Task: estimate the PBEsol ΔSCF on r2SCAN+rVV10 geometries result for a surface In atom (bonded to 5 O, and to F of the adsorbate; 0.8 Å below the adsorbate-free surface's top heavy atom; one of 2 alike) beside reacted F2 (split into 2 × F (on In)) on bare (111) slab of bixbyite-phase In2O3 (coverage 0.56 per nm²) (remark: its lab check passed, but had no case like this; other products may be lower).
Answer: In 3d5/2 core-level shift with respect to the substrate line -0.03 eV